First-principles data

compound & symmetry & system & theory & result & lab value \\
\hline
Na3Ag3Sb2 & R-3m & - & PBEsol & lowest ω$_{opt}$(Γ) (< 0 if imaginary) 43.10 cm-1 & - \\
NiIr$_{2}$ & P-3m1 & - & PBEsol+SOC & DOS within ~0.2 eV of E$_{F}$ 1.320 states/eV per atom & - \\
L12 TiCo$_{3}$ & Pm-3m & +2.4% (110) biaxial strain, out-of-plane dimension fixed & PBEsol & DOS within ~0.2 eV of E$_{F}$ 1.181 states/eV per atom; mean Fermi speed 2.320 10⁵ m/s; spin polarisation of the electronic states near the Fermi level -70.63 %; maximum site-projected spin moment 1.105 Bohr magnetons; E(ε) − E(0) 17.22 meV/atom; average in-plane normal stress (+ tensile, − compressive) 10.33 GPa & - \\
β-lead fluoride & - & - & r²SCAN & G$_{VRH}$ 24.79 GPa; E$_{VRH}$ 67.29 GPa; c$_{11}$ 114.1 GPa; c$_{12}$ 60.57 GPa; c$_{44}$ 23.56 GPa; max. Γ phonon freq. (computed cell) 332.5 cm-1 & shear modulus = 22.7 GPa (β), Young's modulus = 60.6 GPa (β), C11 = 88.8 GPa (cubic, single crystal, 300 K), C12 = 47.2 GPa (cubic, single crystal, 300 K), C44 = 24.54 GPa (fluorite, single crystal) \\